1. reaction TaF₅* + AlCl₂* → TaF₄* + AlCl₂F* on the Al-terminated Al₃Ta(110) surface: optB88-vdW//rev-vdW-DF2 (remark: the same calculation in rev-vdW-DF2 missed its lab check) activation barrier with respect to the separately adsorbed reactants 0.06 eV